Computed values

gas-phase reaction Ge2H6 + HF → GeH2(GeH3)F + H2
functional: transition-state theory on ωB97M(2)//PBE0-D3(BJ)
remark: not checked against measurements; the barrier from the reactants' complex may be much higher
log10 of the pseudo-first-order rate constant in s⁻¹ at 100 Pa of co-reactant and 200 °C: -13.9
log10 of the pseudo-first-order rate constant in s⁻¹ at 100 Pa of co-reactant and 300 °C: -10.8
log10 of the pseudo-first-order rate constant in s⁻¹ at 100 Pa of co-reactant and 400 °C: -8.6

gas-phase reaction Mo(NMe2)4 + HF → MoF(NMe2)3 + HNMe2
functional: transition-state theory on ωB97M(2)//ωB97M-V
remark: not checked against measurements; the reactants first form a complex; a lower saddle may have been missed; the barrier from the reactants' complex may be much higher; at the collision or kT/h limit
log10 of the pseudo-first-order rate constant in s⁻¹ at 100 Pa of co-reactant and 200 °C: 6.9

gas-phase reaction TiCp(NMe2)3 + H2 → TiCpH(NMe2)2 + HNMe2
functional: transition-state theory on ωB97M(2)//PBE0-D3(BJ)
remark: not checked against measurements
log10 of the pseudo-first-order rate constant in s⁻¹ at 100 Pa of co-reactant and 200 °C: -10.9
log10 of the pseudo-first-order rate constant in s⁻¹ at 100 Pa of co-reactant and 300 °C: -8.4
log10 of the pseudo-first-order rate constant in s⁻¹ at 100 Pa of co-reactant and 400 °C: -6.7

gas-phase reaction MoBr5 + SiH4 → MoHBr4 + SiH3Br
functional: transition-state theory on r²SCAN-D4//PBE0-D3(BJ)
remark: not checked against measurements
log10 of the pseudo-first-order rate constant in s⁻¹ at 100 Pa of co-reactant and 200 °C: -3.8
log10 of the pseudo-first-order rate constant in s⁻¹ at 100 Pa of co-reactant and 300 °C: -2.7
log10 of the pseudo-first-order rate constant in s⁻¹ at 100 Pa of co-reactant and 400 °C: -2.0

the gas-phase reaction MoOF3 + NH3 → MoOF2(NH2) + HF
functional: transition-state theory on CCSD(T)//PBE0-D3(BJ)
remark: not checked against measurements; the saddle lies below the separated products; the barrier from the reactants' complex may be much higher
log10 of the pseudo-first-order rate constant in s⁻¹ at 100 Pa of co-reactant and 200 °C: 1.0
log10 of the pseudo-first-order rate constant in s⁻¹ at 100 Pa of co-reactant and 300 °C: 1.3
log10 of the pseudo-first-order rate constant in s⁻¹ at 100 Pa of co-reactant and 400 °C: 1.5

gas-phase reaction Si(nPr)(OMe)3 + H2O → Si(OH)(OMe)3 + C3H8
functional: transition-state theory on CCSD(T)//PBE0-D3(BJ)
remark: not checked against measurements; the barrier from the reactants' complex may be much higher
log10 of the pseudo-first-order rate constant in s⁻¹ at 100 Pa of co-reactant and 200 °C: -18.3
log10 of the pseudo-first-order rate constant in s⁻¹ at 100 Pa of co-reactant and 300 °C: -14.9
log10 of the pseudo-first-order rate constant in s⁻¹ at 100 Pa of co-reactant and 400 °C: -12.4

gas-phase reaction SiPh(OMe)3 + HF → SiF(OMe)3 + C6H6
functional: transition-state theory on ωB97M(2)//PBE0-D3(BJ)
remark: not checked against measurements; the barrier from the reactants' complex may be much higher
log10 of the pseudo-first-order rate constant in s⁻¹ at 100 Pa of co-reactant and 200 °C: -12.1
log10 of the pseudo-first-order rate constant in s⁻¹ at 100 Pa of co-reactant and 300 °C: -9.6
log10 of the pseudo-first-order rate constant in s⁻¹ at 100 Pa of co-reactant and 400 °C: -7.8

gas-phase reaction Rh(acac)3 + HF → RhF(acac)2 + Hacac, acac: acetylacetonato
functional: transition-state theory on ωB97M(2)//PBE0-D3(BJ)
remark: not checked against measurements; the saddle lies below the separated products; the barrier from the reactants' complex may be much higher
log10 of the pseudo-first-order rate constant in s⁻¹ at 100 Pa of co-reactant and 200 °C: -8.3
log10 of the pseudo-first-order rate constant in s⁻¹ at 100 Pa of co-reactant and 300 °C: -6.3
log10 of the pseudo-first-order rate constant in s⁻¹ at 100 Pa of co-reactant and 400 °C: -4.8

gas-phase reaction WBr4 + NH3 → WBr3(NH2) + HBr
functional: transition-state theory on CCSD(T)//PBE0-D3(BJ)
remark: not checked against measurements; the barrier from the reactants' complex may be much higher
log10 of the pseudo-first-order rate constant in s⁻¹ at 100 Pa of co-reactant and 200 °C: -3.1
log10 of the pseudo-first-order rate constant in s⁻¹ at 100 Pa of co-reactant and 300 °C: -1.9
log10 of the pseudo-first-order rate constant in s⁻¹ at 100 Pa of co-reactant and 400 °C: -1.1

the gas-phase reaction SnI4 + H2S → SnI3(SH) + HI
functional: transition-state theory on r²SCAN-D4//PBE0-D3(BJ)
remark: not checked against measurements; the barrier from the reactants' complex may be much higher
log10 of the pseudo-first-order rate constant in s⁻¹ at 100 Pa of co-reactant and 200 °C: -5.6
log10 of the pseudo-first-order rate constant in s⁻¹ at 100 Pa of co-reactant and 300 °C: -4.0
log10 of the pseudo-first-order rate constant in s⁻¹ at 100 Pa of co-reactant and 400 °C: -2.9

the gas-phase reaction SiCl4 + H2S → SiCl3(SH) + HCl
functional: transition-state theory on ωB97M(2)//PBE0-D3(BJ)
remark: not checked against measurements; the barrier from the reactants' complex may be much higher
log10 of the pseudo-first-order rate constant in s⁻¹ at 100 Pa of co-reactant and 200 °C: -15.7
log10 of the pseudo-first-order rate constant in s⁻¹ at 100 Pa of co-reactant and 300 °C: -12.4
log10 of the pseudo-first-order rate constant in s⁻¹ at 100 Pa of co-reactant and 400 °C: -10.1

gas-phase reaction TaEt5 + H2O → TaEt4(OH) + C2H6
functional: transition-state theory on PBE0-D3(BJ)
remark: not checked against measurements; the barrier from the reactants' complex may be much higher
log10 of the pseudo-first-order rate constant in s⁻¹ at 100 Pa of co-reactant and 200 °C: 0.3
log10 of the pseudo-first-order rate constant in s⁻¹ at 100 Pa of co-reactant and 300 °C: 0.6
log10 of the pseudo-first-order rate constant in s⁻¹ at 100 Pa of co-reactant and 400 °C: 0.9